Simulation summary

We ran AM05 on the (100) surface of Pt2NiZn [I4/mmm] (3.9 Å film) and found that its theoretical energy band gap is 0.0 eV.
We ran HSE06 hybrid DFT on a (001) film of RhNbO4 (about 13 Å thick (on the ordered crystal's own axes)) and found that its theoretical energy band gap is 1.8 eV.